First-principles data

At the DFT-r2SCAN level, a neutral C interstitial in Ti4ZnN2 [Cmcm] (42-atom cell, from the pure elements) shows an energy of formation of 1.12 eV.
According to DFT-HSE06, a neutral indium-on-ruthenium antisite (next to 6 Ru and 8 Ta) in tetragonal Ta2Ru3In [P4/mmm, #123] (24-atom cell, chemical potentials of the pure elements) (remark: doubtful: it includes the strain energy of another functional's geometry) has an energy of formation of 3.07 eV.
At the DFT-HSE06 level, a neutral vacant nickel site (site 2 of 2) in orthorhombic Ni4Zn3Ga [Pmma, #51] (32-atom cell, chemical potentials of the pure elements) (remark: doubtful: it includes the strain energy of another functional's geometry) shows an energy of formation of 0.76 eV.
At the AM05 level, a neutral vacant phosphorus site (site 5 of 7) in rhombohedral In3Ga2Al2P7 [R3m, #160] (42-atom cell, chemical potentials of the pure elements) (remark: doubtful: it includes the strain energy of another functional's geometry) shows an energy of formation of 2.98 eV.
According to vdW-DF-cx, a neutral vacant aluminum site (next to 10 Al and 2 Ni) in tetragonal NiAl8 [I4/mmm, #139] (Ni-rich environment, 27 atoms per supercell) (remark: doubtful: it includes the strain energy of another functional's geometry) has an energy of formation of 0.51 eV.
At the DFT-PBEsol level, a neutral interstitial hydrogen atom in rhombohedral Ti2InN [R3m, #160] (28-atom cell, chemical potentials of the pure elements) shows an energy of formation of -0.23 eV.
According to DFT-PBEsol, a neutral W vacancy (4-fold site) in W3RhB3 [Cmcm] (42-atom cell, from the pure elements) has an energy of formation of 2.40 eV.
At the DFT-r2SCAN level, a neutral vacant vanadium site (site 2 of 4) in triclinic V8GaC4 [P-1, #2] (26-atom cell, chemical potentials of the pure elements) shows an energy of formation of 3.52 eV.
According to r2SCAN+rVV10, a neutral Sc vacancy in Sc2InAlN4 [P4/mmm] (32-atom cell, from the pure elements) (remark: doubtful: it includes the strain energy of another functional's geometry) has an energy of formation of 9.93 eV.
At the SevenNet-0 (machine-learned potential) level, a neutral Sr vacancy in SrCa6Mg2 [P4/mmm] (36-atom cell, from the pure elements) shows an energy of formation of 1.20 eV.
According to DFT-PBEsol, a neutral vacant titanium site (site 1 of 2) in monoclinic HfTi4C5 [C2/m, #12] (30-atom cell, chemical potentials of the pure elements) has an energy of formation of 9.24 eV.
At the rVV10 level, a neutral Se-on-Te antisite (site 1 of 2) in In3GaTe2Se2 [R3m] (32-atom cell, from the pure elements) shows an energy of formation of -0.45 eV.
According to optB88-vdW, a neutral N-on-C antisite in Hf3CN2 [P-1] (24-atom cell, from the pure elements) (remark: doubtful: it includes the strain energy of another functional's geometry) has an energy of formation of -1.58 eV.
At the DFT-PBEsol level, a neutral vacant aluminum site in rhombohedral TaWMo4Al2 [R-3m, #166] (32-atom cell, chemical potentials of the pure elements) (remark: doubtful) shows an energy of formation of 2.54 eV.
According to DFT-PBEsol, a neutral Ag interstitial in RuAgF6 [R-3] (32-atom cell, from the pure elements) has an energy of formation of 0.78 eV.
According to DFT-r2SCAN, a neutral vacant silver site in rhombohedral Ag2RhCl6 [R-3, #148] (36-atom cell, chemical potentials of the pure elements) (remark: doubtful: it includes the strain energy of another functional's geometry) has an energy of formation of 1.31 eV.
According to r2SCAN+SOC, a neutral vacant lead site (site 2 of 3) in triclinic MgPb6S7 [P-1, #2] (28-atom cell, chemical potentials of the pure elements) (remark: doubtful: it includes the strain energy of another functional's geometry) has an energy of formation of 2.31 eV.
At the PET-OMat-S (machine-learned potential) level, a neutral vacant platinum site in cubic PtCuAl2 [Fm-3m, #225] (32-atom cell, chemical potentials of the pure elements) shows an energy of formation of 2.82 eV.
At the rev-vdW-DF2 level, a neutral selenium-on-sulfur antisite (site 2 of 4) in trigonal Zn4S2SeTe [P3m1, #156] (48-atom cell, chemical potentials of the pure elements) (remark: doubtful: it includes the strain energy of another functional's geometry) shows an energy of formation of 0.45 eV.
According to vdW-DF2, a neutral copper self-interstitial in orthorhombic Sr2Au3CuGa4 [C222, #21] (30-atom cell, chemical potentials of the pure elements) (remark: doubtful: it includes the strain energy of another functional's geometry) has an energy of formation of 1.65 eV.
According to DFT-HSE06, a neutral vacant barium site in orthorhombic BaPd2Ga [Pmmn, #59] (32-atom cell, chemical potentials of the pure elements) (remark: doubtful: it includes the strain energy of another functional's geometry) has an energy of formation of 3.08 eV.
At the AM05 level, a neutral gallium-on-phosphorus antisite (next to 3 Ga and 1 In) in trigonal In2Ga4P3Sb3 [P3m1, #156] (48-atom cell, chemical potentials of the pure elements) (remark: doubtful: it includes the strain energy of another functional's geometry) shows an energy of formation of 1.24 eV.
At the rMS-RPBEl level, a neutral vacant sulfur site (next to 2 In and 2 Sc) in orthorhombic ScIn2S4 [Imma, #74] (28-atom cell, chemical potentials of the pure elements) (remark: doubtful: it includes the strain energy of another functional's geometry) shows an energy of formation of 1.30 eV.
According to DFT-PBEsol, a neutral vacant sulfur site (site 4 of 4) in rhombohedral cadmium sulfide [R3m, #160] (Cd-rich environment, 32 atoms per supercell) has an energy of formation of 1.48 eV.
At the optPBE-vdW level, a neutral tin-on-niobium antisite (site 1 of 2) in hexagonal Nb4ZnSnC2 [P-6m2, #187] (32-atom cell, chemical potentials of the pure elements) (remark: doubtful: it includes the strain energy of another functional's geometry) shows an energy of formation of 4.56 eV.
At the DFT-PBEsol level, a neutral interstitial boron atom in tetragonal La2Ir3CuP4 [P-4m2, #115] (30-atom cell, chemical potentials of the pure elements) shows an energy of formation of 1.45 eV.
According to DFT (LDA), a neutral vacant yttrium site (next to 4 Ge and 8 Zn) in orthorhombic Y2Zn3Ge [Fmmm, #69] (36-atom cell, chemical potentials of the pure elements) (remark: doubtful: it includes the strain energy of another functional's geometry) has an energy of formation of 3.96 eV.
According to r2SCAN+rVV10, a neutral Pd vacancy in Mn3Pd4Zn [I4/mmm] (32-atom cell, from the pure elements) (remark: doubtful: it includes the strain energy of another functional's geometry) has an energy of formation of 2.07 eV.
At the r2SCAN+D3(BJ) level, a neutral vacant indium site (site 6 of 8) in trigonal In8P5As3 [P3m1, #156] (48-atom cell, chemical potentials of the pure elements) (remark: doubtful: it includes the strain energy of another functional's geometry) shows an energy of formation of 4.60 eV.
According to rVV10, a neutral oxygen self-interstitial in tetragonal WOI3 [P42/mnm, #136] (40-atom cell, chemical potentials of the pure elements) has an energy of formation of -1.52 eV.
According to DFT-PBEsol, a neutral Se-on-Sn antisite in a sheet of MnSnSe4 (36-atom cell, from the pure elements) has an energy of formation of 1.23 eV.
At the DFT-HSE06 level, a neutral cadmium-on-mercury antisite (next to 4 S) in orthorhombic Cd5Hg2S6Se [Imm2, #44] (28-atom cell, chemical potentials of the pure elements) (remark: doubtful: it includes the strain energy of another functional's geometry) shows an energy of formation of -1.07 eV.